DFT results

Compound; Space group; System; Method; Remark; Result
MnVO₄; No. 63; -1.5% uniaxial deformation along [100]; MACE-MPA-0 (machine-learned potential); doubtful: it relaxed to a cell whose proportions differ from the given one's by over 8%; "energy relative to the unstrained cell 1.135 meV/atom; uniaxial stress, positive in tension -1.861 GPa"
SrCaTi2O6; I-42m; -0.5% uniaxial strain along [110]; rigid-ion Morse (force field); -; "energy relative to the unstrained cell 0.169 meV/atom; uniaxial stress, positive in tension -0.948 GPa"
ordered ZnS₀.₅Se₀.₅; No. 156; -0.75% uniaxial deformation along [112̄0]; Stillinger-Weber (force field); -; "energy relative to the unstrained cell 0.347 meV/atom; uniaxial stress, positive in tension -0.693 GPa"
HgSnCO; No. 160; shear strain of +5.4% between the [11̄00] and [0001] directions; DFT (PBE); -; "energy relative to the unstrained cell 4.671 meV/atom; shear stress 1.441 GPa"
Ga₆AlN₃As₄; No. 160; (0001)-plane biaxial strain: +1%; DFT (PBEsol); -; "energy relative to the unstrained cell 1.858 meV/atom; mean in-plane stress, positive in tension 1.707 GPa"
TaVO₅; No. 11; (001)-plane biaxial strain: +2.4%; PET-MAD-S 1.6 (machine-learned potential); -; "energy relative to the unstrained cell 8.232 meV/atom; mean in-plane stress, positive in tension 4.065 GPa"
WMoSe4; P-6m2; +1.2% biaxial strain in the (0001) plane; PBE+D3(BJ); -; "energy relative to the unstrained cell 3.757 meV/atom; mean in-plane stress, positive in tension 2.597 GPa"
ordered In₀.₅Ga₀.₂₅Al₀.₂₅As; No. 160; -2.25% strain along [0001], no Poisson relaxation; DFT-LDA; -; "energy relative to the unstrained cell 5.236 meV/atom; uniaxial stress, positive in tension -2.968 GPa"
rock-salt lead telluride; No. 225; (111)-plane biaxial strain: +1.6%; DFT (PBEsol); -; "energy relative to the unstrained cell 3.084 meV/atom; mean in-plane stress, positive in tension 0.955 GPa"
ordered Hf₀.₄Zr₀.₆O₂; No. 139; (001)-plane biaxial strain: +2.4%; MACE-MPA-0 (machine-learned potential); -; "energy relative to the unstrained cell 22.91 meV/atom; mean in-plane stress, positive in tension 13.16 GPa"
Fe₆CoNi₅; No. 123; (001)-plane biaxial strain: +1%; MEAM (force field); -; "energy relative to the unstrained cell 2.015 meV/atom; mean in-plane stress, positive in tension 2.688 GPa"
GaScO₃; No. 161; +1.6% uniaxial deformation along [112̄0]; PET-OMAD-S (machine-learned potential); -; "energy relative to the unstrained cell 1.777 meV/atom; uniaxial stress, positive in tension 3.403 GPa"
Fe₇Ni; No. 229; (111)-plane biaxial strain: +0.8%; CHGNet 0.3.0 (machine-learned potential); -; "energy relative to the unstrained cell 1.068 meV/atom; mean in-plane stress, positive in tension 1.635 GPa"
hexagonal yttrium oxysulfide; No. 164; (112̄0)-plane biaxial strain: +2%, cell clamped out of plane; PET-OMat-S (machine-learned potential); -; "energy relative to the unstrained cell 10.47 meV/atom; mean in-plane stress, positive in tension 4.862 GPa"
cuprous oxide; No. 166; +2.4% strain along [11̄00], no Poisson relaxation; PET-OMAD-S (machine-learned potential); doubtful: it relaxed to a cell whose proportions differ from the given one's by over 8%; "energy relative to the unstrained cell 4.067 meV/atom; uniaxial stress, positive in tension 2.510 GPa"
Sr₃HfTiO₇; No. 107; +0.75% uniaxial deformation along [001]; DFT (PBEsol); -; "energy relative to the unstrained cell 0.503 meV/atom; uniaxial stress, positive in tension 1.742 GPa"